DFT results

Within r2SCAN with HSE06 band edges, a missing Ga atom in K2LiGaF6 (space group Fm-3m, No. 225) (remark: further charges may be stable) is found to have a 300 K emission peak width (FWHM) for capture of a CBM electron by the -2 charge state of 1.01 eV.
Within r2SCAN meta-GGA, the (110) facet of Ag3Sn2Ge3P6 (space group I-43m, No. 217) (2 Ag termination above Ge2P3) is found to have a vacuum work function of 4.80 eV.
Within r2SCAN with HSE06 band edges, a missing Sr atom in Sr2Zr7O16 (space group R-3, No. 148) (in the growth that favours it most) (remark: further charges may be stable) is found to have a formation energy in the +1 charge state with the Fermi level at the valence band maximum of 2.44 eV, a formation energy in the 0 charge state with the Fermi level at the valence band maximum of 3.78 eV and a formation energy in the -2 charge state with the Fermi level at the valence band maximum of 6.27 eV.
The (10-1) facet of ordered Hf0.75Zr0.25O2 (space group P1, No. 1) (2 O termination above O and Hf, from the bulk band edges) was studied in HSE06 hybrid DFT, where its ionization potential (IP) equals 6.98 eV.
Within r2SCAN meta-GGA, the (11-20) facet of Ba2MnIr3O12 (space group R-3m, No. 166) (a half layer of O termination above a half layer of Ir, a half layer of O and Ba2MnIrO4) is found to have a mean in-plane tensile surface stress of 0.3 N/m.
Within r2SCAN with HSE06 band edges, P on S's site in BiIrS (space group P213) (in the growth that favours it most) is found to have a defect formation energy at mid-gap of 1.00 eV.
C substituting for B neighboring S substituting for N in BN (space group F-43m, No. 216) was studied in HSE06 hybrid DFT (remark: C_B–S_N(0) can rearrange into a lower defect; C_B–S_N can rearrange into a lower defect), where its total magnetic moment in charge state 0 equals 0 Bohr magnetons.
Within r2SCAN meta-GGA, a chemically disordered alloy of BP0.238As0.762O4 (space group I-4, No. 82) is found to have an alloy formation energy relative to the end members of 2.0 meV per atom, an interaction parameter of mixing Ω_mix of 0.065 eV per shared site, a volumetric mass density of 3.44 g cm⁻³ and a (V − V_Vegard)/V_Vegard of 0.0 %.